Calculated properties

chalcopyrite cadmium tin phosphide, (110) face, 8.3 Å slab by WC (remark: doubtful: it includes the strain energy of another functional's geometry) => surface formation energy 0.66 J m⁻²
InAlCTe (R3m, #160), (11-20) face, 3.9 Å slab by PET-MAD-S 1.6 (machine-learned potential) => surface formation energy 0.59 J m⁻²
Sc2Ni2SnTe (R3m), (11-20) surface, 4.3 Å film by DFT-LDA (remark: doubtful: it includes the strain energy of another functional's geometry) => surface formation energy 1.50 J m⁻²
2H-zinc selenide, (10-10) face, 13.8 Å slab by LAK (remark: doubtful: it includes the strain energy of another functional's geometry) => surface formation energy 0.39 J m⁻² [measured: ZnSe (F-43m): surface energy = 0.6 J/m² ((110) face, fracture energy, fracture experiments)]
TiBrCl (P4/nmm, #129), (100) face, 4.4 Å slab by DFT-LDA => surface formation energy 0.35 J m⁻²
rock salt sodium hydride, (001) face, 7.2 Å slab by PET-MAD-S 1.6 (machine-learned potential) => surface formation energy 0.28 J m⁻²
rock-salt HfN (Fm-3m), (110) surface, 4.8 Å film by DFT (PBE) => surface formation energy 2.76 J m⁻²
GeMg2Se3 (P-3m1, #164), (11-20) face, 3.9 Å slab by PET-OMAD-S (machine-learned potential) => surface formation energy 0.35 J m⁻²